1. InAl2NAs2 (Cm): PBEsol bulk modulus K 86 GPa
2. Pr₂LiO₃H (No. 71): MACE-MPA-0 (machine-learned potential) bulk modulus K 133 GPa